Relaxed structures from a DFT study of F on N's site next to Li on Ga's site in GaN (P63mc)

They can include metastable forms, forms that only their symmetry keeps from distorting, and reference structures, such as a clean host or a free molecule. Many lattices were held, and may come from another functional. Learned potentials proposed many of the starting structures, and made any amorphous part.

A supercell with the defect (1 F, 77 Ga, 1 Li and 77 N atoms), relaxed in r2SCAN:
156
Lattice="11.1438 -2.7574 5.1846 -1.592 -8.2721 10.3692 6.3679 -5.5148 -10.3692" pbc="T T T"
N 7.962 -6.433 -8.419
Ga 6.366 -7.348 -7.788
N 9.551 -7.353 -5.831
N 12.737 -7.354 -5.823
N 6.366 -7.348 -5.832
N 4.776 -4.598 -5.829
Ga 6.385 -9.166 -5.179
Ga 9.553 -9.188 -5.185
Ga 4.776 -6.429 -5.182
Ga 7.962 -6.434 -5.185
Ga 11.143 -6.439 -5.181
N 6.365 -9.193 -3.232
N 9.548 -9.193 -3.233
N 12.733 -9.191 -3.229
N 15.919 -9.19 -3.241
N 4.779 -6.434 -3.231
N 7.96 -6.439 -3.244
N 11.139 -6.438 -3.241
N 3.184 -3.678 -3.236
N 6.365 -3.675 -3.245
Ga 4.775 -10.096 -2.572
Ga 7.96 -10.108 -2.587
Ga 11.141 -10.101 -2.593
Ga 14.33 -10.1 -2.599
Ga 15.915 -7.353 -2.597
Ga 6.374 -7.346 -2.582
Ga 9.548 -7.349 -2.587
Ga 12.728 -7.349 -2.586
Ga 4.776 -4.592 -2.59
Ga 7.944 -4.608 -2.547
N 7.9 -4.617 -0.662
N 11.203 -4.617 -0.659
N 6.367 -12.866 -0.635
N 4.777 -10.113 -0.631
N 7.962 -10.112 -0.635
N 11.144 -10.104 -0.639
N 14.331 -10.117 -0.641
N 3.184 -7.354 -0.638
N 6.365 -7.369 -0.634
N 9.551 -7.353 -0.639
N 12.741 -7.365 -0.638
N 4.755 -4.592 -0.64
N 3.18 -1.842 -0.643
Ga 4.77 -11.951 0.005
Ga 7.956 -11.945 0.003
Ga 11.126 -11.921 0.001
Ga 14.327 -11.936 0.015
Ga 3.185 -9.189 0.003
Ga 6.371 -9.19 0.01
Ga 9.55 -9.175 0.003
Ga 12.741 -9.183 0
Ga 4.784 -6.431 -0.006
Ga 7.963 -6.396 -0.01
Ga 11.14 -6.396 -0.012
Ga 14.322 -6.432 -0.007
Li 9.552 -3.811 0.035
Ga 3.177 -3.683 -0.002
Ga 6.389 -3.716 0.001
Ga 1.585 -0.924 -0.004
N 9.555 -14.708 1.949
N 4.776 -11.948 1.956
N 7.962 -11.949 1.957
N 11.148 -11.95 1.95
N 14.328 -11.947 1.959
N 3.182 -9.193 1.953
N 6.37 -9.194 1.964
N 9.553 -9.192 1.959
N 12.739 -9.193 1.953
N 1.59 -6.433 1.954
N 4.774 -6.435 1.951
N 7.958 -6.433 1.954
N 11.147 -6.433 1.951
N 3.178 -3.677 1.953
N 6.358 -3.679 1.956
N 9.55 -3.665 2.005
Ga 6.366 -12.87 2.588
Ga 9.554 -12.87 2.587
Ga 12.738 -12.857 2.609
Ga 4.773 -10.11 2.59
Ga 7.964 -10.109 2.594
Ga 11.148 -10.106 2.588
Ga 14.33 -10.101 2.596
Ga 3.187 -7.355 2.587
Ga 6.375 -7.344 2.583
Ga 9.554 -7.337 2.577
Ga 12.73 -7.345 2.587
Ga 1.591 -4.595 2.593
Ga 4.774 -4.596 2.588
Ga 7.989 -4.576 2.569
Ga 11.111 -4.578 2.568
Ga 6.358 -1.859 2.603
Ga 3.182 -1.84 2.589
N 6.368 -12.87 4.539
N 9.557 -12.873 4.537
N 12.736 -12.868 4.547
N 1.613 -10.104 4.55
N 4.779 -10.113 4.544
N 11.149 -10.113 4.543
N 3.191 -7.355 4.543
N 6.367 -7.35 4.546
N 12.73 -7.356 4.544
N 9.552 -7.347 4.544
N 1.589 -4.598 4.548
N 4.771 -4.595 4.546
N 14.325 -15.61 4.553
N 7.965 -10.112 4.565
N 7.949 -4.599 4.551
N 11.151 -4.599 4.55
Ga 12.734 -14.707 5.192
Ga 4.775 -11.955 5.181
Ga 7.963 -11.973 5.168
Ga 11.144 -11.953 5.187
Ga 3.188 -9.194 5.187
Ga 6.355 -9.183 5.155
Ga 9.571 -9.178 5.155
Ga 12.741 -9.189 5.182
Ga 1.618 -6.437 5.189
Ga 4.778 -6.429 5.182
Ga 7.96 -6.426 5.176
Ga 11.147 -6.428 5.178
Ga 6.369 -3.682 5.186
Ga 9.549 -3.679 5.16
N 12.73 -14.704 7.142
N 7.96 -11.969 7.137
N 11.145 -11.947 7.128
N 3.188 -9.189 7.142
N 6.361 -9.186 7.143
N 9.56 -9.187 7.143
N 1.59 -6.434 7.139
N 4.776 -6.433 7.14
N 7.959 -6.435 7.14
N 11.142 -6.437 7.139
Ga 7.96 -10.128 7.528
Ga 9.565 -12.88 7.826
Ga 12.731 -12.867 7.787
Ga 1.586 -10.115 7.77
Ga 4.765 -10.125 7.767
Ga 11.155 -10.125 7.767
Ga 0.009 -7.371 7.788
Ga 3.185 -7.353 7.779
Ga 6.368 -7.339 7.769
Ga 9.551 -7.339 7.768
N 4.773 -10.121 9.721
N 11.149 -10.119 9.723
F 7.961 -9.971 9.685
N 3.185 -7.355 9.733
N 6.371 -7.348 9.727
N 9.548 -7.348 9.727
Ga 11.121 -11.987 10.372
Ga 3.159 -9.198 10.369
Ga 6.189 -9.101 10.438
Ga 9.734 -9.095 10.443
N 11.15 -11.949 12.327
N 6.37 -9.188 12.323
N 9.549 -9.187 12.327
Ga 7.958 -10.156 12.96
